Computed values

Within BEEF-vdW, La₂Y₂PtCu₃ (Cm, no. 8) (remark: doubtful: it includes the strain energy of another functional's geometry) is found to have an energy difference ΔE with respect to the Pmm2 arrangement having 75% dissimilar-atom pairs of -2.643 meV atom⁻¹.